First-principles data

1. PbGe2SSe2 [Imm2], at 2 GPa: LAK mean atomic volume 26 A^3/atom
2. HgTl2PbBr4 [C2/m], -0.5% biaxial strain in the (100) plane: PBEsol mean atomic volume 32 A^3/atom